{"compound": "zinc-blende SiGe", "space_group": "F-43m", "system": "vacancy of Ge next to a vacancy of Si, an ordered alloy, charge -1, spin 1/2, about C1 symmetry, nucleus: Si with 3 Ge at 2.40 to 2.51 Å, 5.75 Å from the atom with the most spin", "method": "DD-PBE0 on HSE06 geometries", "remark": "the ground state is unsure; sensitive to the k-mesh", "net spin on the atom (in its Voronoi cell) [electrons]": -0.023}